Simulation summary

crystal, symmetry, system, method, remark, result
orthorhombic NbFeGe (niobium iron germanide), "Pnma, orthorhombic", -, r2SCAN, -, mean atomic volume 14 Å^3/atom
MoSi7C8, I-4m2, -, HSE06, -, D(E) averaged from about 0.4 eV below to about 0.4 eV above E_F 0.017 states/eV per atom; largest local spin magnetic moment μ_spin 1.166 Bohr magnetons
rhombohedral Ti-Pd-Al compound Ti₃Pd₂Al₂, "R3̄m, rhombohedral", -, optB88-vdW, -, D(E) averaged from about 0.4 eV below to about 0.4 eV above E_F 0.881 states/eV per atom; spin polarization near E_F 8.92 %; largest local spin magnetic moment μ_spin 1.050 Bohr magnetons
monoclinic ordered HgS₀.₇₅Te₀.₁₂₅Se₀.₁₂₅, "Cm, monoclinic", -, HISS, -, harmonic average of the effective mass of holes over crystal directions 0.153 m_0; mixing energy relative to Hg₄S₃Te and Hg₄S₃Se in the Pm structure 0.604 meV/atom
tetragonal YRh₅SnP₂ (yttrium rhodium tin phosphide), "P4/mmm, tetragonal", -, PBEsol, -, D(E) averaged from about 0.4 eV below to about 0.4 eV above E_F 0.421 states/eV per atom
monoclinic Mg-Cu-In compound MgCu₈In₃, "Cm, monoclinic", "Ge-for-In substitution (GeIn) (next to 12 Cu, 1 In and 3 Mg), 1/9 substitution", optB88-vdW, -, D(E) averaged from about 0.4 eV below to about 0.4 eV above E_F 0.327 states/eV per atom
V-Cu-Al compound VCuAl, -, "(001) slab, around 8 Å in thickness", rev-vdW-DF2+SOC, -, D(E) averaged from about 0.2 eV below to about 0.2 eV above E_F 0.604 states/eV per atom
monoclinic ordered CdS₀.₇₅Te₀.₂₅, "Cm, monoclinic", "(010) face, film 6.4 angstroms in thickness", HISS+SOC, -, calculated bandgap energy 3.0 eV
HfTaAu, P4/nmm, "(100) surface, 6.9 Å film", mBEEF, -, work function φ 3.8 eV
tetragonal RbIn₄I₅ (rubidium indium iodide), "I4/m, tetragonal", "(110) face, film 7.7 angstroms in thickness", HISS, doubtful: it includes the strain energy of another functional's geometry, E_surf 0.1 J/m2
weissbergite (TlSbS2), P-1, "(100) surface, 8.6 Å film", v2-sregTM, -, E_vac − E_CBM 3.7 eV
monoclinic W-Mo compound W₂Mo, "C2/m, monoclinic", -, r²SCAN-L, -, D(E) averaged from about 0.4 eV below to about 0.4 eV above E_F 0.494 states/eV per atom
hexagonal Ti₄C₂AsP, "P6̄m2, hexagonal", "neutral Ti self-interstitial (Tiᵢ), 32 atoms per supercell", AM05, -, D(E) averaged from about 0.4 eV below to about 0.4 eV above E_F 0.446 states/eV per atom
tetragonal Mg₂La₂Sb₂O, "I4/mmm, tetragonal", -, PBEsol, -, D(E) averaged from about 0.4 eV below to about 0.4 eV above E_F 0.459 states/eV per atom
monoclinic Bi₂In₂Sb₂Te₉, "Cm, monoclinic", "2D slab, 2-layer", PBEsol+D3, -, calculated bandgap energy 0.2 eV
cubic CmO₂, "Fm3̄m, cubic", "Cl-for-O substitution (ClO), 1/16 substitution", PBEsol, -, "lattice constant a 5.451 angstrom; doped-site bond distance d_avg, averaged over the 4 nearest neighbours 2.517 angstrom; ΔV/V (per-atom volumes) 5.346 %"